Calculated properties

Calculations on a freestanding HfO2 membrane with (-111) faces and 2 cation layers, derived from the monoclinic P21/c polymorph (4 O removed per 44 Å² of each surface, with 2 F added in place of each) with one-shot HSE06 on r2SCAN+rVV10 orbitals and geometries (remark: not checked against measurements; it may have no barrier to the lower form; only metastable; the k-mesh can miss a band edge) yield a bulk-referenced electron affinity (average of the two surfaces) of 5.08 eV.
With r2SCAN+rVV10, we obtain for a free-standing (111) film of 5 cation layers cut from monoclinic (P21/c) Hf0.5Zr0.5O2 (Hf and Zr in alternate planes, with 1 × (O replaced by 2 Cl) on each face per 49 Å² cell) (remark: not checked against measurements; the k-mesh can miss a band edge) a bulk-referenced electron affinity (average of the two surfaces) of 4.05 eV.
With one-shot HSE06 on r2SCAN+rVV10 orbitals and geometries, we obtain for an unsupported 6-cation-layer (011) slab cleaved from ferroelectric o-ZrO2 (Pca21) (polar direction c, 38 Å² surface cell with 1 F⁻ attached to the positive face and 1 O exchanged for F on the negative face) (remark: not checked against measurements; the k-mesh can miss a band edge) an electron affinity χ of the positively poled surface, referenced to the bulk conduction band minimum of 3.60 eV and an E_vac − E_CBM(bulk) at the negative polar face of 1.74 eV.
Calculations on a free-standing (001) film of 6 cation layers cut from anatase (I41/amd) TiO2 (2×2 cell, with 3 × (O replaced by NH) on each face per 57 Å² cell) with one-shot HSE06 on r2SCAN+rVV10 orbitals and geometries (remark: not checked against measurements; sensitive to the arrangement of H; one-shot gaps come out too wide in this compound; the k-mesh can miss a band edge) yield a χ (mean of both faces) of 3.35 eV and a calculated bandgap energy (counting any surface states) of 2.66 eV.